Calculated properties

With optB88-vdW//rev-vdW-DF2, we obtain for the reaction Al(C2H5)3Cl* + Ir(CO)3* → Al(C2H5)2Cl* + Ir(C2H5)(CO)3* on Al/Ir-terminated IrAl(110) (remark: this method puts whole depositions too far uphill; a bond is so stretched that an adsorbate may be little more than its pieces) an energy change of the surface reaction, each species adsorbed on its own of -0.82 eV.

Calculations on the etch step (*N)ZrF3 + HF(g) → *NH + ZrF4(g) (HF breaking the last Zr-N back bond; once the site has reacted with 2 HF; Zr in place of the reacting Si atom; the site also has a dative bond to *NH2) on β-Si3N4(0001) with NH2 and NH coverages of 6.0 and 6.0 nm⁻² (periodic slab with a lateral area of 1.50 nm²) with rev-vdW-DF2//r2SCAN+rVV10 (remark: not checked against measurements) yield a reaction energy from separated reactants to separated products of 0.17 eV, a ΔE_rxn from isolated reactants to adsorbed products (before desorption) of -1.45 eV and a desorption energy of the gas-phase product of 1.62 eV.

With HSE06-D3(BJ)//r2SCAN+rVV10, we obtain for the ligand transfer F* + AlCl(CH3)2 → CH3* + AlFCl(CH3), which hands CH3 to a top Al atom (originally bonded to 6 F) on α-AlF3(01-12) at its sixfold site (1.92 nm² cell) (remark: not checked against measurements) an adsorption energy of the unreacted molecule (negative = exothermic) of -2.14 eV, a reaction energy from the separated reactants to the separated products of 0.13 eV, an energy of reaction from the isolated reactants to the adsorbed products, without desorption of -2.60 eV and a product desorption energy of 2.73 eV.

Calculations on an MFM capacitor at 0 V (ferroelectric: tetragonal P4mm BaTiO3 (001), both electrodes: Rh (001)) (17 cation planes thick, ending in TiO2, fcc Rh strained to fit the film, abrupt single-domain model) with r2SCAN+rVV10 (remark: not checked against measurements; carriers spilled into the film in r2SCAN+rVV10, so barriers and fields reflect a pinned band edge, not the interface) yield a zero-field polarization P_z of the local structure in the middle of the film of 26.0 μC/cm² and an electric displacement field (D) at the film midplane of 25.0 μC/cm².

With HSE06 hybrid DFT, we obtain for the Sc_Hf defect in monoclinic HfO2 (total magnetization (μB): 2 for q = +1, 1 for q = 0) (remark: the same atoms are lower as another defect; from an extrapolated curve; such values missed their lab check) an E(q = +1, R_eq of q = 0) − E(q = +1, R_eq of q = +1) of 1.06 eV and a Huang–Rhys S of the final charge state +1 after a vertical transition at the geometry of charge state 0 of 32.

With CCSD(T)//ωB97X-D3(BJ), we obtain for the gas-phase dissociation ZrH3 → ZrH2 + H (remark: not checked against measurements) a bond dissociation energy D_0 of 3.15 eV.

With r2SCAN+rVV10, we obtain for (Si_Al, C_N) defect pair at the 180° domain wall parallel to (11-20) in hexagonal wurtzite AlN (armchair inversion domain boundary, charge state 0, defect pair at (0.333, 0.667, 0) and (-0.333, 0.333, 0) in the nonpolar parent cell, wall area 107 Å² per pair) a shortest C bond length in the preferred domain of 1.78 Å and an AIM charge of C (Bader partitioning) in the domain of lowest energy of -3.05 e.

Calculations on CH3CH2CH2CH* → CH3CH2CH2C* + H* on Ni/Si-terminated NiSi(111) with harmonic transition-state theory on optB88-vdW//rev-vdW-DF2 (remark: the same calculation in rev-vdW-DF2 missed its lab check on barriers) yield a log₁₀ of the forward rate constant k_f (s⁻¹) at 200 °C of 2.5, a log₁₀ of the forward rate constant k_f (s⁻¹) at 300 °C of 4.4, a log₁₀ of the forward rate constant k_f (s⁻¹) at 400 °C of 5.7 and a log10 of the backward rate constant in site⁻¹ s⁻¹ at 300 °C and unit coverages of 3.5.

Calculations on bond cleavage in CH3F* yielding CH3* and F* on the Mo/N-terminated (001) facet of β-phase Mo2N with harmonic transition-state theory on rev-vdW-DF2 (remark: this method missed its lab check on barriers) yield a log₁₀ of the forward rate constant k_f (s⁻¹) at 200 °C of 5.5, a log₁₀ of the forward rate constant k_f (s⁻¹) at 300 °C of 6.5, a log₁₀ of the forward rate constant k_f (s⁻¹) at 400 °C of 7.3, a log10 of the backward rate constant in site⁻¹ s⁻¹ at 300 °C and unit coverages of -9.9 and a reactive sticking coefficient at 300 °C (log10) of -4.7.

Calculations on polar orthorhombic ZrO2 (space group 29) with cation-site Co at 6.25% and compensating O vacancies on 3.12% of the O sublattice (σ = 0, Zr30Co2O62 SQS (one configuration), monodomain, direction 1 = longest axis, direction 3 = +P defined from the fluorite structure) with r2SCAN+rVV10 (remark: not checked against measurements) yield a piezoelectric tensor component e33 of -1.31 C/m2, a piezoelectric tensor component e31 of -1.38 C/m2, a piezoelectric tensor component e32 of -1.83 C/m2, a piezoelectric tensor component e15 of -0.20 C/m2 and a piezoelectric tensor component e24 of 0.63 C/m2.

Calculations on polar orthorhombic HfO2 (space group 29) with cation-site Er at 12.5% and compensating O vacancies on 3.12% of the O sublattice (σ = 0, one Hf28Er4O62 SQS supercell, coherent polarization reversal with polar/spacer layer exchange) with DFT-LDA (remark: not checked against measurements) yield a transition-state energy for polarization switching, relative to the initial polar state of 47.0 meV per formula unit, an energy of the switched state relative to the initial state, with the dopant sites unchanged of 42.8 meV per formula unit and a half of the polarisation reversal 2P_s along the c-axis of 44.0 μC/cm².

With LAK + Landauer transport, we obtain for the (10-11)[1-210] symmetric tilt grain boundary in hcp Zr (remark: the same calculation in r2SCAN missed its lab check) an areal resistance of 2.63 fΩ m², a mean electron reflectance of 56.5 % and a G/A (Landauer) of 0.2147 ×10¹⁵ S/m².

With rev-vdW-DF2, we obtain for C2 adsorbed on Ru(10-15) precovered with 14.8 O per nm² (1.35 nm² cell) (remark: the layer rearranges into a higher form than its reference, and a lower one may exist; the search may have missed a lower arrangement of the layer) a shortest C-Ru distance (adsorbate C, surface Ru) of 1.94 Å and an intramolecular C–C bond length of the adsorbed species of 1.35 Å.

With r2SCAN meta-GGA, we obtain for Au_i in amorphous Ti42Si8N50 (seeded in the largest open-volume sites and relaxed, site-averaged) (remark: a learned potential made the glass) a q_Bader(Au) at the energy minimum of -0.72 e, a Bader volume of Au at its equilibrium site of 24.2 Å^3, an atomic magnetic moment of Au at a local energy minimum of 0.0 μB and a d_min(Au–X) at rest, X = any neighbouring atom of 2.46 Å.

With transition-state theory on r2SCAN+rVV10, we obtain for the reaction Si-H + HF → Si-F + H2 of one molecule with one Si-H bond in a-SiN:H with 20 at.% H (Si44N62H26 model) (for a single 1.47 Å bond judged typical, the attacked silicon binding hydrogen at 1.47 Å and three nitrogen atoms at 1.72, 1.75 and 1.85 Å, the leaving hydrogen binding 1 Si) (remark: not checked against measurements; the glass is a bond-switching model; other bonds change too; may be several orders of magnitude too high; no tunnelling or back reaction) a log10 rate coefficient (s⁻¹, molecule already at the bond, 25 °C) of -8.7 and a log10 of the number of reactions per bond per second at 25 °C when equilibrated with the gas at 1 bar of -14.1.

Calculations on the etch step (*Si)SiCl3 + Cl2(g) → *SiCl + SiCl4(g) (Cl2 breaking the last Si-Si back bond) on Si(111) capped by a monolayer of H, one on each topmost Si (lateral cell area of 1.15 nm²) with r2SCAN+rVV10 (remark: this method missed its lab check on barriers; a lower path may exist) yield an intrinsic barrier from the adsorbed state of 1.14 eV, a transition state energy with respect to the separated reactants of 0.87 eV, a reverse activation energy from the adsorbed products of 4.36 eV and an E_a,overall (largest rise from any state to a later one, incl. desorption) of 1.14 eV.

Calculations on the loss of F⁻ from TeHF on gas-phase electron attachment to leave neutral TeH with CCSD(T)//ωB97X-D3(BJ) (remark: not checked against measurements) yield a thermochemical threshold at 0 K of 0.07 eV.

With CCSD(T)//PBE0-D3(BJ), we obtain for the gas-phase reaction ReO3(OiPr) → ReO3H + Me2CO (remark: not checked against measurements) a ΔH(298 K) of reaction of 128.0 kJ mol⁻¹.

With PBE0-D3(BJ)/SMD//B3LYP-D4, we obtain for the aqueous cleavage of the Ge-O bond of Ge(OH)3-OSiH3 (a cluster model of SiGe's oxide) by acetic acid (3 additional explicit H₂O, etchant at 1 mol L⁻¹, alternative pathway (associative) rather than the lowest found) (remark: this method missed its lab check) a maximum Gibbs energy rise from the reactants or any minimum to a later transition state at 25 °C of 67.3 kJ mol⁻¹.

Calculations on TiN(111) with a full layer of O in place of the next N layer, with adsorbed HfI4 (intact molecule, surface coverage 1.08 nm^-2) with r2SCAN+rVV10 (remark: an idealized termination; at best metastable, as a reacted form is lower in r2SCAN+rVV10; a bond of the surface opens) yield a deformation energy of the surface of 2.85 eV, an adsorbate deformation energy of 2.99 eV, a ΔE_int of the deformed adsorbate and slab of -6.45 eV, an E_c^nl contribution to E_ads of -0.75 eV, a ΔE_ZPE on adsorption of 0.02 eV and a highest adsorbate harmonic frequency of 191 cm⁻¹.

With rev-vdW-DF2, we obtain for the (10-10) surface of tantalum silicide TaSi2 (space group P6422) (outer planes as cut: Si2/Si/Ta2/Si at depths of 0.0/0.7/1.4/2.2 Å) (remark: not checked against measurements) a work function Φ of 4.62 eV. In experiments on TaSi2 (P6222), the work function is 4.71 eV (298 K).

With r2SCAN meta-GGA, we obtain for Cl substituting for Mo at the coincidence interface of tetragonal MoSi2(110) with Si-terminated 3C-SiC(111) (interfacial solute density of one atom per 0.71 nm², 4:9 surface cells in coincidence at 0.1°, SiC side strained by -2% and -2.3%) (remark: not checked against measurements; an idealized interface, with no sites tried inside the SiC; the solute relaxes over 1 Å off that site) a segregation energy at the most stable site, relative to a substitutional site in bulk MoSi2 (negative = favorable segregation) of -4.25 eV.

Calculations on wurtzite AlN with In on 16.7% of the cation sites, with the dopants filling adjacent basal planes in turn (stress-free, Al40In8N48 cell) with GGA-PBEsol yield a static dielectric tensor component ε_11 = ε_22 at constant strain (3 ∥ c) of 9.05 and a static relative permittivity ε_r along c at constant strain of 10.28.

Calculations on F on O's site in amorphous InGaZnO4 (cooled at 3 K/ps) (at an O site originally bonded to Zn at 2.02 Å, In at 2.07 Å, Zn at 2.10 Å, In at 2.12 Å) with r2SCAN meta-GGA (remark: a learned potential made the glass; not checked against measurements; one site in one model; in a larger cell the conduction band may take its electrons; the ion has left its site, so it's more like an interstitial near a neutral vacancy) yield a trap depth E_c − E_t (-/+) of -0.92 eV.